Calculated properties

At the DFT (r2SCAN) level, Mg2GaPN4 in Pmn21 shows a mean phonon frequency (Mg) of 350 cm-1, a mean phonon frequency (Ga) of 231 cm-1, a mean phonon frequency (P) of 557 cm-1 and a mean phonon frequency (N) of 610 cm-1.

At the DFT (r2SCAN) level, CaBi4Si3O13 in P6_3, hexagonal shows a mean phonon frequency (Ca) of 204 cm-1, a mean phonon frequency (Bi) of 100 cm-1, a mean phonon frequency (Si) of 579 cm-1 and a mean phonon frequency (O) of 434 cm-1.

At the r2SCAN+U level, Ca3ZnCoO6 in C2/c, monoclinic shows a mean phonon frequency (Ca) of 225 cm-1, a mean phonon frequency (Zn) of 167 cm-1, a mean phonon frequency (Co) of 358 cm-1 and a mean phonon frequency (O) of 403 cm-1.

According to DFT (r2SCAN), GeSi2O6 in C2/c has a mean phonon frequency (Ge) of 303 cm-1, a mean phonon frequency (Si) of 604 cm-1 and a mean phonon frequency (O) of 528 cm-1.

According to DFT (r2SCAN), ZnAl2S4 in I-4 has a mean phonon frequency (Zn) of 145 cm-1, a mean phonon frequency (Al) of 334 cm-1 and a mean phonon frequency (S) of 266 cm-1.

According to DFT (r2SCAN), ScGa2 in Imma, orthorhombic has a mean phonon frequency (Sc) of 188 cm-1 and a mean phonon frequency (Ga) of 151 cm-1.

At the DFT (r2SCAN) level, TlBS3 in P2_1/c, monoclinic shows a mean phonon frequency (Tl) of 34 cm-1, a mean phonon frequency (B) of 610 cm-1 and a mean phonon frequency (S) of 267 cm-1.

According to DFT (r2SCAN), Li2CN2 in I4/mmm, tetragonal has a mean phonon frequency (Li) of 409 cm-1, a mean phonon frequency (C) of 864 cm-1 and a mean phonon frequency (N) of 574 cm-1.

At the DFT (r2SCAN) level, MnTiVSe4 in Cm, monoclinic shows a mean phonon frequency of 164 cm-1, a Debye temperature of the mean phonon frequency of 315 K, a widest phonon gap of 0 cm-1, a zero point energy of 30.6 meV/atom and an isochoric specific heat at 298 K of 0.351 J/(g K).

At the DFT (r2SCAN) level, PdSn4 in Ccce, orthorhombic shows a mean phonon frequency (Pd) of 119 cm-1 and a mean phonon frequency (Sn) of 93 cm-1.

At the DFT (r2SCAN) level, 2H-CuGaO2 in P6_3/mmc, hexagonal shows a mean phonon frequency (Cu) of 166 cm-1, a mean phonon frequency (Ga) of 239 cm-1 and a mean phonon frequency (O) of 498 cm-1.

At the DFT (r2SCAN) level, Cd3ZnO4 in Pmn21 shows a mean phonon frequency of 270 cm-1, a Debye temperature of the mean phonon frequency of 517 K, a widest phonon gap of 115 cm-1, a zero point energy of 50.2 meV/atom and an isochoric specific heat at 298 K of 0.359 J/(g K).